We ran ωB97M-V//ωB97X-D3(BJ) on gaseous BMe2(SiMe3) (name: dimethyl(trimethylsilyl)borane) (remark: not checked against measurements; more diffuse functions might bind the anion more; the ion is at best metastable) and found that its EA_adiab is -0.12 eV and its anion VDE is 0.20 eV.

When gaseous TaO2 (name: tantalum dioxide) is calculated with B2GP-PLYP-D3(BJ)//ωB97X-D3(BJ) (remark: this method's mean absolute error is over its lab check's limit; lacks much of the ion's spin-orbit lowering), the EA_adiab is 2.15 eV.

When gaseous Ti(iPr)3 (name: triisopropyltitanium) is calculated with ωB97M-V//ωB97X-D3(BJ) (remark: not checked against measurements), the adiabatic electron affinity (rearranged anion) is 0.46 eV.

When gaseous Sc(NHMe)3 (name: tris(methylamido)scandium) is calculated with CCSD(T)//ωB97X-D3(BJ) (remark: not checked against measurements; the ion is at best metastable), the EA_adiab is 0.18 eV and the anion VDE is 0.50 eV.

We ran PBE0-D3(BJ)//ωB97X-D3(BJ) on gaseous Co(CO)2(NO)(NCMe) (name: (acetonitrile)dicarbonyl(nitrosyl)cobalt) (remark: not checked against measurements; the ion may have a lower form) and found that its electron affinity (adiabatic, anion in loosely held pieces) is 1.26 eV.

When gaseous Zr(NMe2)2(O2CH) (name: bis(dimethylamido)(formato)zirconium) is calculated with ωB97M-V//ωB97X-D3(BJ) (remark: not checked against measurements), the EA_adiab is 0.24 eV.

When gaseous Zr(NMe2)3(OSiH3) (name: tris(dimethylamido)(siloxo)zirconium) is calculated with PBE0-D3(BJ)//ωB97X-D3(BJ) (remark: not checked against measurements; the ion is at best metastable), the EA_adiab is -0.27 eV and the anion VDE is 0.73 eV.

When gaseous Ga(OH)(Me-amd)2 (name: bis(N,N'-dimethylacetamidinato)(hydroxo)gallium) is calculated with r2SCAN-D4//ωB97X-D3(BJ) (remark: not checked against measurements; the ion is at best metastable; a dipole-bound anion wouldn't show in this basis), the adiabatic electron affinity (rearranged anion) is -0.01 eV.

When gaseous NbF5(NCMe) (name: (acetonitrile)pentafluoroniobium) is calculated with r2SCAN-D4//ωB97X-D3(BJ) (remark: not checked against measurements; the ion may have a lower form), the electron affinity (adiabatic, anion in loosely held pieces) is 1.22 eV.

When gaseous Cr(CO)4(NCMe) (name: (acetonitrile)tetracarbonylchromium) is calculated with PBE0-D3(BJ)//ωB97X-D3(BJ) (remark: not checked against measurements; the ion may have a lower form), the adiabatic electron affinity (rearranged anion) is 1.42 eV.

We ran B2GP-PLYP-D3(BJ)//ωB97X-D3(BJ) on gaseous ZrH2 (name: zirconium dihydride) (remark: this method's mean absolute error is over its lab check's limit; spin-contaminated) and found that its EA_adiab is 0.58 eV.

We ran ωB97M-V//ωB97X-D3(BJ) on gaseous Mg(NiPr2) (name: (diisopropylamido)magnesium) (remark: not checked against measurements) and found that its EA_adiab is 1.07 eV.

When gaseous BH2(AsH3) (name: (arsine)dihydridoboron) is calculated with CCSD(T)//ωB97X-D3(BJ) (remark: not checked against measurements; the neutral has a lower form; this method's vertical and adiabatic electronic energies are in an impossible order, so at least one is poor), the adiabatic electron affinity (rearranged anion) is 3.49 eV.

When gaseous MgCp(vinyl) (name: (cyclopentadienyl)(vinyl)magnesium) is calculated with PBE0-D3(BJ)//ωB97X-D3(BJ) (remark: not checked against measurements; the ion is at best metastable), the EA_adiab is 0.04 eV and the anion VDE is 0.56 eV.

When gaseous PMe(SiMe3) (name: methyl(trimethylsilyl)phosphorus) is calculated with ωB97M-V//ωB97X-D3(BJ) (remark: not checked against measurements), the EA_adiab is 1.35 eV.